DFT results

Sr-doped antipolar orthorhombic Pbca Hf0.5Zr0.5O2 with 3.12% Sr on the cation sites and 1.56% charge-compensating O vacancies on the O sites, in-plane lattice fixed to the polar phase's (111) plane at -1% biaxial strain, most stable orientation of this phase, one Zr16Hf15SrO63 special quasirandom structure
functional: r2SCAN+rVV10
remark: not checked against measurements
relative energy with respect to the ferroelectric Pca2_1 film: -20.2 meV per formula unit

Mg-substituted m-phase ZrO2 (P21/c) with a Mg cation fraction of 6.25% and a compensating O-vacancy fraction of 3.12%, in-plane lattice fixed to the polar phase's (001) plane at 0% biaxial strain, most stable orientation of this phase, one Zr30Mg2O62 special quasirandom structure
functional: HSE06 on r2SCAN+rVV10 geometries
remark: not checked against measurements; the polar phase is strongly distorted
relative energy with respect to the ferroelectric Pca2_1 film: -56.4 meV per formula unit

polar o-ZrO2 with 6.25% of the cations replaced by Sn, in-plane lattice fixed to the polar phase's (001) plane at -2% biaxial strain, most stable orientation of this phase, one Zr30Sn2O64 special quasirandom structure
functional: r2SCAN
remark: not checked against measurements
relative energy with respect to the ferroelectric Pca2_1 film: -17.7 meV per formula unit

Pca2₁ ZrO2 with 12.5% Y on cation sites, compensated by vacancies on 3.12% of O sites, in-plane lattice fixed to the polar phase's (001) plane at 0% biaxial strain, most stable orientation of this phase, one Zr28Y4O62 special quasirandom structure
functional: r2SCAN
remark: not checked against measurements; a more distorted form of the stress-free polar phase is lower
relative energy with respect to the ferroelectric Pca2_1 film: 0.0 meV per formula unit

non-polar orthorhombic (Pbcn) HfO2 with uncompensated vacancies on 3.12% of the O sites, clamped to the polar phase's (001) plane at -2% biaxial strain, in its own lowest orientation, Hf32O62 cell
functional: LDA
remark: not checked against measurements
relative energy with respect to the ferroelectric Pca2_1 film: 110.8 meV per formula unit

Ba-doped antipolar orthorhombic Pbca Hf0.5Zr0.5O2 with 3.12% Ba on the cation sites and 1.56% charge-compensating O vacancies on the O sites, in-plane lattice fixed to the polar phase's (001) plane at -1% biaxial strain, most stable orientation of this phase, one Zr16Hf15BaO63 special quasirandom structure
functional: PBEsol
remark: not checked against measurements
relative energy with respect to the ferroelectric Pca2_1 film: -18.9 meV per formula unit

Er-doped antipolar orthorhombic Pbca ZrO2 with 6.25% Er on the cation sites and 1.56% charge-compensating O vacancies on the O sites, in-plane lattice fixed to the polar phase's (001) plane at -2% biaxial strain, most stable orientation of this phase, one Zr30Er2O63 special quasirandom structure
functional: r2SCAN
remark: not checked against measurements
relative energy with respect to the ferroelectric Pca2_1 film: -35.0 meV per formula unit

Pca2₁ HfO2 with 6.25% Sc on cation sites, compensated by vacancies on 1.56% of O sites, in-plane lattice fixed to the polar phase's (001) plane at -2% biaxial strain, most stable orientation of this phase, one Hf30Sc2O63 special quasirandom structure
functional: HSE06 on r2SCAN+rVV10 geometries
remark: not checked against measurements
relative energy with respect to the ferroelectric Pca2_1 film: -34.8 meV per formula unit

Hf0.5Zr0.5O2 in the polar orthorhombic phase (space group Pca2_1, No. 29) with uncompensated V_O on 3.12% of O sites, in-plane lattice fixed to the polar phase's (111) plane at 0% biaxial strain, most stable orientation of this phase, one Hf16Zr16O62 special quasirandom structure
functional: r2SCAN+rVV10
remark: not checked against measurements
relative energy with respect to the ferroelectric Pca2_1 film: 0.0 meV per formula unit

Pca2₁ ZrO2 with 6.25% Nd on cation sites, compensated by vacancies on 1.56% of O sites, in-plane lattice fixed to the polar phase's (111) plane at -2% biaxial strain, most stable orientation of this phase, one Zr30Nd2O63 special quasirandom structure
functional: r2SCAN+rVV10
remark: not checked against measurements
relative energy with respect to the ferroelectric Pca2_1 film: -0.8 meV per formula unit

antipolar orthorhombic (Pbca) ZrO2 with Sc on 12.5% of the cation sites and compensating vacancies on 3.12% of the O sites, clamped to the polar phase's (111) plane at 0% biaxial strain, in its own lowest orientation, one quasi-random Zr28Sc4O62 cell
functional: PBEsol
remark: not checked against measurements; the polar phase is strongly distorted
relative energy with respect to the ferroelectric Pca2_1 film: -1.8 meV per formula unit

polar o-Hf0.5Zr0.5O2 with 6.25% of the cations replaced by Ce, in-plane lattice fixed to the polar phase's (001) plane at +3% biaxial strain, most stable orientation of this phase, one Hf15Zr15Ce2O64 special quasirandom structure
functional: r2SCAN+rVV10
remark: not checked against measurements
relative energy with respect to the ferroelectric Pca2_1 film: -21.0 meV per formula unit

tetragonal (P42/nmc) phase of ZrO2 doped with La on 6.25% of cation sites, with 1.56% of the O sites vacant for charge compensation, in-plane lattice fixed to the polar phase's (001) plane at -1% biaxial strain, most stable orientation of this phase, one Zr30La2O63 special quasirandom structure
functional: LDA
remark: the same calculation in r2SCAN+rVV10 missed its lab check
relative energy with respect to the ferroelectric Pca2_1 film: -14.6 meV per formula unit

Pca2₁ HfO2 with 6.25% Gd on cation sites, compensated by vacancies on 1.56% of O sites, in-plane lattice fixed to the polar phase's (111) plane at -2% biaxial strain, most stable orientation of this phase, one Hf30Gd2O63 special quasirandom structure
functional: HSE06 on r2SCAN+rVV10 geometries
remark: not checked against measurements
relative energy with respect to the ferroelectric Pca2_1 film: -0.7 meV per formula unit

Y-doped antipolar orthorhombic Pbca HfO2 with 6.25% Y on the cation sites and 1.56% charge-compensating O vacancies on the O sites, in-plane lattice fixed to the polar phase's (001) plane at -3% biaxial strain, most stable orientation of this phase, one Hf30Y2O63 special quasirandom structure
functional: LDA
remark: not checked against measurements
relative energy with respect to the ferroelectric Pca2_1 film: -81.1 meV per formula unit

m-phase Hf0.5Zr0.5O2 (P21/c) containing yttrium at 6.25% and tantalum at 6.25% of all cations, in-plane lattice fixed to the polar phase's (001) plane at -2% biaxial strain, most stable orientation of this phase, one Hf14Zr14Y2Ta2O64 special quasirandom structure
functional: r2SCAN
remark: not checked against measurements
relative energy with respect to the ferroelectric Pca2_1 film: -39.1 meV per formula unit

antipolar orthorhombic (Pbca) Hf0.5Zr0.5O2 with La on 12.5% of the cation sites and compensating vacancies on 3.12% of the O sites, clamped to the polar phase's (111) plane at 0% biaxial strain, in its own lowest orientation, one quasi-random Hf14Zr14La4O62 cell
functional: PBEsol
remark: not checked against measurements
relative energy with respect to the ferroelectric Pca2_1 film: 0.6 meV per formula unit

tetragonal (P42/nmc) Hf0.5Zr0.5O2 with Be on 3.12% of the cation sites and compensating vacancies on 1.56% of the O sites, clamped to the polar phase's (001) plane at +2% biaxial strain, in its own lowest orientation, one quasi-random Zr16Hf15BeO63 cell
functional: r2SCAN
remark: the same calculation in r2SCAN+rVV10 missed its lab check; the tetragonal cell is distorted, and is tetragonal only on average
relative energy with respect to the ferroelectric Pca2_1 film: -21.4 meV per formula unit

tetragonal (P42/nmc) phase of Hf0.5Zr0.5O2 doped with Y on 12.5% of cation sites, with 3.12% of the O sites vacant for charge compensation, in-plane lattice fixed to the polar phase's (001) plane at -2% biaxial strain, most stable orientation of this phase, one Hf14Zr14Y4O62 special quasirandom structure
functional: r2SCAN
remark: the same calculation in r2SCAN+rVV10 missed its lab check
relative energy with respect to the ferroelectric Pca2_1 film: -17.5 meV per formula unit

Pca2₁ ZrO2 with 6.25% In on cation sites, compensated by vacancies on 1.56% of O sites, in-plane lattice fixed to the polar phase's (001) plane at -2% biaxial strain, most stable orientation of this phase, one Zr30In2O63 special quasirandom structure
functional: LDA
remark: not checked against measurements
relative energy with respect to the ferroelectric Pca2_1 film: -25.3 meV per formula unit

La-doped antipolar orthorhombic Pbca HfO2 with 6.25% La on the cation sites and 1.56% charge-compensating O vacancies on the O sites, in-plane lattice fixed to the polar phase's (001) plane at -2% biaxial strain, most stable orientation of this phase, one Hf30La2O63 special quasirandom structure
functional: r2SCAN
remark: not checked against measurements
relative energy with respect to the ferroelectric Pca2_1 film: -35.0 meV per formula unit

tetragonal P42/nmc phase of Hf0.5Zr0.5O2 with 1.56% of the O sublattice left vacant without charge compensation, in-plane lattice fixed to the polar phase's (111) plane at -2% biaxial strain, most stable orientation of this phase, one Hf16Zr16O63 special quasirandom structure
functional: LDA
remark: the same calculation in r2SCAN+rVV10 missed its lab check; the tetragonal cell is distorted, and is tetragonal only on average
relative energy with respect to the ferroelectric Pca2_1 film: 24.4 meV per formula unit

Sr-substituted m-phase ZrO2 (P21/c) with a Sr cation fraction of 6.25% and a compensating O-vacancy fraction of 3.12%, in-plane lattice fixed to the polar phase's (001) plane at -2% biaxial strain, most stable orientation of this phase, one Zr30Sr2O62 special quasirandom structure
functional: HSE06 on r2SCAN+rVV10 geometries
remark: not checked against measurements
relative energy with respect to the ferroelectric Pca2_1 film: -10.7 meV per formula unit

tetragonal (P42/nmc) Hf0.5Zr0.5O2 with Ti on 12.5% of the cation sites, clamped to the polar phase's (001) plane at +2% biaxial strain, in its own lowest orientation, one quasi-random Hf14Zr14Ti4O64 cell
functional: r2SCAN+rVV10
remark: this method missed its lab check; the tetragonal cell is distorted, and is tetragonal only on average
relative energy with respect to the ferroelectric Pca2_1 film: 2.6 meV per formula unit

monoclinic (P21/c) Hf0.5Zr0.5O2 with Er on 6.25% of the cation sites and compensating vacancies on 1.56% of the O sites, clamped to the polar phase's (001) plane at 0% biaxial strain, in its own lowest orientation, one quasi-random Hf15Zr15Er2O63 cell
functional: HSE06 on r2SCAN+rVV10 geometries
remark: not checked against measurements
relative energy with respect to the ferroelectric Pca2_1 film: -45.2 meV per formula unit

orthorhombic Pca2₁ ZrO2, epitaxially strained to the (011) plane of the polar phase at -3% biaxial strain, in its own lowest-energy orientation
functional: HSE06 on r2SCAN+rVV10 geometries
remark: not checked against measurements
relative energy with respect to the ferroelectric Pca2_1 film: 0.0 meV per formula unit

Ga-substituted m-phase ZrO2 (P21/c) with a Ga cation fraction of 6.25% and a compensating O-vacancy fraction of 1.56%, in-plane lattice fixed to the polar phase's (001) plane at +2% biaxial strain, most stable orientation of this phase, one Zr30Ga2O63 special quasirandom structure
functional: LDA
remark: not checked against measurements
relative energy with respect to the ferroelectric Pca2_1 film: -61.9 meV per formula unit

AFE Pbca Hf0.5Zr0.5O2 containing substitutional N (3.12% of anion sites) and compensating O vacancies (1.56% of O sites), in-plane lattice fixed to the polar phase's (111) plane at +2% biaxial strain, most stable orientation of this phase, one Hf16Zr16O61N2 special quasirandom structure
functional: r2SCAN
remark: not checked against measurements
relative energy with respect to the ferroelectric Pca2_1 film: -0.9 meV per formula unit

polar orthorhombic (Pca21) Hf0.5Zr0.5O2 with Mg on 6.25% of the cation sites and compensating vacancies on 3.12% of the O sites, clamped to the polar phase's (001) plane at +2% biaxial strain, in its own lowest orientation, one quasi-random Hf15Zr15Mg2O62 cell
functional: r2SCAN
remark: not checked against measurements
relative energy with respect to the ferroelectric Pca2_1 film: -14.4 meV per formula unit

Sc-substituted m-phase HfO2 (P21/c) with a Sc cation fraction of 12.5% and a compensating O-vacancy fraction of 3.12%, in-plane lattice fixed to the polar phase's (001) plane at +2% biaxial strain, most stable orientation of this phase, one Hf28Sc4O62 special quasirandom structure
functional: LDA
remark: not checked against measurements
relative energy with respect to the ferroelectric Pca2_1 film: -79.5 meV per formula unit

ZrO2 + 6.25 at.% La + 6.25 at.% Ta (cation basis), orthorhombic Pbca, antipolar, in-plane lattice fixed to the polar phase's (001) plane at +2% biaxial strain, most stable orientation of this phase, one Zr28La2Ta2O64 special quasirandom structure
functional: r2SCAN
remark: not checked against measurements
relative energy with respect to the ferroelectric Pca2_1 film: -5.8 meV per formula unit

polar o-HfO2 with 12.5% of the cations replaced by Ti, in-plane lattice fixed to the polar phase's (111) plane at +2% biaxial strain, most stable orientation of this phase, one Hf28Ti4O64 special quasirandom structure
functional: PBEsol
remark: not checked against measurements
relative energy with respect to the ferroelectric Pca2_1 film: 0.0 meV per formula unit